With r2SCAN+rVV10, we obtain for the etch step (*O)2HfF2 + HCl(g) → (*O)HfClF2···*OH (HCl adding across the Hf-O back bond; once the site has reacted with 1 HF; Hf in place of the reacting Si atom; the site also has a dative bond to *OH) on α-cristobalite SiO2(101) with 4.9 single silanols per nm² (1.63 nm² cell) a vacuum-referenced highest occupied eigenvalue of the slab prior to the step of -8.31 eV, a lowest unoccupied level of the slab relative to the vacuum level before reaction of -1.82 eV and a μ_⊥(TS) − μ_⊥(initial surface) per cell, positive toward the vacuum of -0.05 e Å.
With r2SCAN+rVV10, we obtain for the etch step (*N)3Si(NH2) + HF(g) + HF(g) → (*N)3SiF + HF(g) + NH3(g) (HF replacing NH2, with a second HF as the proton's relay) on β-Si3N4(10-10) with NH2 and NH coverages of 4.5 and 4.5 nm⁻² (A_cell = 1.32 nm²) a vacuum-referenced highest occupied eigenvalue of the slab prior to the step of -4.84 eV, a lowest unoccupied level of the slab relative to the vacuum level before reaction of -0.72 eV, a vacuum-aligned highest occupied level of the product slab, free of gaseous products of -5.02 eV and a vacuum-referenced energy of the slab's lowest unoccupied state after reaction and desorption of any volatile product of -0.74 eV.
With r2SCAN+rVV10, we obtain for the reaction BCl3(g) → BCl2* + Cl* (dissociative adsorption; BCl2 goes to the Si rest atom and Cl to the Si adatom) at an adatom and the nearest rest atom (bare Si and bare Si) on clean Si(111)-2×2 with adatoms (A_cell = 1.54 nm²) (remark: its k-points omit Γ, so the gap may be too wide) a position of the slab's highest filled level on the vacuum scale prior to the reaction step of -5.12 eV and a slab LUMO energy relative to vacuum before the reaction step of -4.34 eV.
Calculations on the etch step (*Ge)2(*GeH)Si(OH) + HF(g) → (*Ge)2(*GeH)SiF + H2O(g) (HF replacing OH) on dimer-reconstructed (100) face of Si0.5Ge0.5 with OH bound to each dimer's silicon atom and H to its germanium partner, alternating sides along the row (at the Si atom initially bonded to one O (1.66 Å) and three Ge (2.39, 2.39, 2.46 Å), 1.66 Å bond cleaved, 1.22 nm² surface cell) with r2SCAN+rVV10 (remark: its k-points omit Γ, so the gap may be too wide; one random arrangement of the alloy) yield a vacuum-referenced highest occupied eigenvalue of the slab prior to the step of -4.73 eV, a lowest unoccupied level of the slab relative to the vacuum level before reaction of -3.24 eV and a vacuum-aligned highest occupied level of the product slab, free of gaseous products of -4.96 eV.
With HSE06//r2SCAN+rVV10, we obtain for Cl/ML-MoS2 at 2.9 Cl per nm² (1.40 nm² slab cell) (remark: a rebuilt layer, which a real surface needn't reach; this coverage is unstable against its neighbours, or a lower structure was missed) a valence band maximum of the slab relative to vacuum of -6.62 eV and a vacuum-aligned CBM energy of the slab of -5.99 eV.
With r2SCAN+rVV10, we obtain for fluorinated α-Al2O3(0001), with 15.3 bridging F per nm², after adsorbing 5.8 HF per nm² (1.37 nm² cell) (remark: a rebuilt layer, which a real surface needn't reach) a valence band maximum of the slab relative to vacuum of -8.89 eV and a vacuum-aligned CBM energy of the slab of -1.94 eV.